crystal & space group & case & method & remark & result \\
\hline
silicon (Si) & - & substitutional nitrogen impurity neighboring a substitutional aluminum impurity, charge -1, spin 1/2, about Cs symmetry, nucleus: Si with 4 Si at 2.35 to 2.36 Å, 5.84 Å from the atom with the most spin, mean of 2 alike & PBEsol on HSE06 geometries & - & Voronoi atomic spin population ρ 0.018 electrons \\
m-hafnia & - & nitrogen replacing oxygen neighboring aluminum replacing hafnium, charge -1, spin 1/2, on the O site with 3 Hf at a mean 2.08 Å, about C1 symmetry, nucleus: Hf with 6 O at 2.04 to 2.27 Å and 1 N at 2.20 Å, 2.2 Å from the atom with the most spin & PBEsol on HSE06 geometries & this charge is never the stable one & Voronoi atomic spin population ρ -0.004 electrons \\
beta-silicon carbide & - & interstitial carbon, 3C polytype, charge +1, spin 1/2, about D2 symmetry, nucleus: Si with 4 C at 1.86 to 1.89 Å, 4.4 Å from the atom with the most spin, mean of 4 alike & r2SCAN on HSE06 geometries & - & Voronoi atomic spin population ρ 0.011 electrons \\
sinoite (disilicon dinitride oxide) & - & oxygen monovacancy neighboring an oxygen monovacancy, charge -1, spin 1/2, about Cs symmetry, nucleus: Si with 3 N at 1.76 to 1.83 Å and 1 Si at 2.44 Å, with the most spin, mean of 2 alike & HSE06 & - & Voronoi atomic spin population ρ 0.170 electrons; spin-up minus spin-down p occupation in the atom's PAW sphere 0.025 electrons; d-projected spin magnetization within the atom's PAW sphere 0.019 electrons \\
baddeleyite (zirconium dioxide) & - & iron replacing zirconium, charge -1, spin 5/2, about C1 symmetry, nucleus: Zr with 7 O at 2.03 to 2.31 Å, 3.83 Å from the atom with the most spin & HSE06 & - & Voronoi atomic spin population ρ 0.010 electrons; PAW-sphere s spin population of the atom 0.003 electrons; spin-up minus spin-down p occupation in the atom's PAW sphere 0.001 electrons; d-projected spin magnetization within the atom's PAW sphere 0.007 electrons \\
beta-silicon nitride & P6$_3$/m, No. 176 & iron replacing silicon, charge 0, spin 2, about Cs symmetry, nucleus: Si with 4 N at 1.71 to 1.74 Å, 3.08 Å from the atom with the most spin, mean of 6 alike & r2SCAN on HSE06 geometries & the ground state is unsure & Voronoi atomic spin population ρ 0.015 electrons \\
α-quartz silica & P3$_2$21, No. 154 & tin replacing silicon neighboring carbon replacing silicon, charge +1, spin 1/2, about C1 symmetry, nucleus: Si with 4 O at 1.60 to 1.67 Å, 1.67 Å from the atom with the most spin & PBEsol on HSE06 geometries & - & Voronoi atomic spin population ρ -0.007 electrons \\
hexagonal lanthana & - & fluorine replacing oxygen, charge 0, spin 1/2, on the O site with 6 La at a mean 2.73 Å, about C3v symmetry, nucleus: La with 7 O at 2.35 to 2.73 Å, 3.88 Å from the atom with the most spin, mean of 3 alike & PBEsol on HSE06 geometries & this charge is never the stable one; the defect's images may have set the spin's place & Voronoi atomic spin population ρ 0.002 electrons \\